1. Sr4PbS5 (space group I4/mmm, tetragonal), Sb(S) center (next to 6 Sr), 1 in 25: GGA-PBEsol ΔE_sub 4.17 eV
2. WC-type MoC, Bi(Mo) center, 1 in 18: GGA-PBEsol ΔE_sub 7.40 eV
3. 6R-TaS2 (space group R3m, rhombohedral), Cu(Ta) center (site 1 of 2), 1 in 8: PET-OMAD-S (machine-learned potential) (remark: doubtful: it includes the strain energy of another functional's geometry) ΔE_sub 3.86 eV
4. Hf3Ta4NbC8 (space group P2/m, monoclinic), Si(C) center (next to 3 Hf, 1 Nb and 2 Ta), 1 in 16: PET-OMat-S (machine-learned potential) ΔE_sub 3.53 eV
5. BaCuAs (space group P213), K substituting for Ba, 1 in 16: GGA-PBEsol ΔE_sub 1.56 eV
6. Nb3AsTe3 (space group P63/m, hexagonal), Se(Te) center, 1 in 18: PET-OMAD-S (machine-learned potential) ΔE_sub -0.75 eV
7. Mo3Al2C (space group P4132, cubic), Hg(Al) center, 1 in 8: optB86b-vdW (remark: doubtful: it includes the strain energy of another functional's geometry) ΔE_sub 1.02 eV
8. As2Se3 (space group C2/m, monoclinic), Rh(As) center (6-fold site), 1 in 12: r²SCAN+rVV10 ΔE_sub -1.12 eV
9. Mn2AlB2 (space group P4/mbm, tetragonal), Ti(Mn) center, 1 in 12: GGA-PBEsol ΔE_sub -0.13 eV
10. Ti4RuAlN2 (space group P-6m2), Sn substituting for Ru, 1 in 4: PET-OMat-S (machine-learned potential) ΔE_sub 0.09 eV
11. PbS (space group P21/m, monoclinic), Sn(Pb) center (6-fold site), 1 in 16: MS0 (remark: doubtful: it includes the strain energy of another functional's geometry) ΔE_sub 0.21 eV
12. SrCoGa5 (space group P4/mmm, tetragonal), Ge(Ga) center (12-fold site), 1 in 20: rev-vdW-DF2 (remark: doubtful: it includes the strain energy of another functional's geometry) ΔE_sub 0.00 eV
13. MgCd3Te4 (space group Amm2, orthorhombic), As(Te) center (next to 2 Cd and 2 Mg), 1 in 16: AM05 (remark: doubtful: it includes the strain energy of another functional's geometry) ΔE_sub 1.73 eV
14. TaTe4 (space group C2/c, monoclinic), Lu(Ta) center, 1 in 6: HSE (remark: doubtful: it includes the strain energy of another functional's geometry) ΔE_sub -2.20 eV
15. Ga6Al2N5P3 (space group Cm, monoclinic), Sn(P) center (site 3 of 3), 1 in 6: HSE ΔE_sub 3.81 eV
16. CuAu-type NbIr, Ga(Nb) center, 1 in 16: rev-vdW-DF2 (remark: doubtful: it includes the strain energy of another functional's geometry) ΔE_sub 0.40 eV
17. In4Ga4As5Sb3 (space group Amm2), Ge substituting for Sb (site 2 of 2), 1 in 6: HSE ΔE_sub 0.88 eV
18. Rb2TaF2Br4 (space group C2/m, monoclinic), Te(Br) center (site 2 of 2), 1 in 16: GGA-PBEsol ΔE_sub 1.24 eV
19. MgPt2Zn2Ga2 (space group R-3m, rhombohedral), Pd(Pt) center, 1 in 8: optB88-vdW (remark: doubtful: it includes the strain energy of another functional's geometry) ΔE_sub 0.40 eV
20. HfPdAgIn (space group F-43m, cubic), Si(In) center, 1 in 8: r²SCAN ΔE_sub 0.56 eV
21. Bi3InSe6 (space group Cmc21, orthorhombic), Ga(In) center, 1 in 4: BEEF-vdW (remark: doubtful: it includes the strain energy of another functional's geometry) ΔE_sub -0.25 eV
22. rhombohedral perovskite LaAlO3, Br(O) center, 1 in 24: MACE-MPA-0 (machine-learned potential) ΔE_sub 6.74 eV
23. CsK2ScP2O8 (space group P-3m1, trigonal), Na(K) center, 1 in 4: r²SCAN+D3(BJ)-ATM ΔE_sub 0.55 eV
24. W3VS7Te (space group P3m1), Sb substituting for W (site 1 of 3), 1 in 12: r²SCAN+D3(BJ) (remark: doubtful: it includes the strain energy of another functional's geometry) ΔE_sub 5.36 eV